Simulation summary

## intermetallic Ca5Ga3 (Fmmm), Ba replacing Ca (4-fold site), 1 out of 20
PET-MAD-S 1.6 (machine-learned potential) results
substitution energy: 0.29 eV

## HfTi3Cr3N7 (hafnium titanium chromium nitride) (R3m), Pb replacing Ti (site 1 of 3), Pb doping level: 16.7%
HSE06 results
net spin moment of the cell: 12.94 μB
largest spin moment on one atom: 2.542 μB

## theta-Al2O3, Re replacing Al (4-fold site), Re doping level: 6.25%
GW (G₀W₀@r²SCAN) results
calculated widest gap near the Fermi level: 3.851 eV
calculated gap between filled and empty levels: 3.851 eV
measured: undoped Al2O3 (θ, C2/m): band gap 7.4 eV

## Y4FeGe8 (yttrium iron germanide) (Pmm2), Si replacing Ge (site 1 of 8), 1 out of 16
r²SCAN results
substitution energy: 0.32 eV

## BCRhY (P4/nmm), N replacing C, 1 out of 8
TM results
remark: doubtful: it includes the strain energy of another functional's geometry
substitution energy: -2.85 eV

## RhBr3 (rhodium bromide) (C2/m), sheet, 3L
rVV10 results
cleavage energy: 0.33 J/m²

## MgPb2I6 (magnesium lead iodide) (C2/m), sheet, 2L
HSE06+D3 results
electron affinity: 3.36 eV

## Ir3CoSi2 (iridium cobalt silicide) (Pmc2_1)
r²SCAN results
density of states within about 0.4 eV of the Fermi level: 0.507 states/eV per atom
spin polarisation near the Fermi level: 0.75 %
largest spin moment on one atom: 1.347 μB

## Ti5Ge (titanium germanide) (Cmmm), (100) surface, 5.8 Å thin film
HISS results
remark: doubtful: it includes the strain energy of another functional's geometry
surface energy: 1.88 J/m²

## intermetallic RuPt2CuAl8 (P422)
r²SCAN results
lattice constant a: 5.945 Å
lattice constant c: 5.348 Å

## MgCuAs (magnesium copper arsenide) (Pnma), neutral Mg vacancy (9-fold site), pure-element reservoirs, 48-atom supercell
r²SCAN+D3(BJ) results
remark: doubtful
defect formation energy: 1.33 eV

## S4Se2TiZr2 (Cm)
HSE06+D3(BJ) results
calculated widest gap near the Fermi level: 1.036 eV
calculated gap between filled and empty levels: 1.036 eV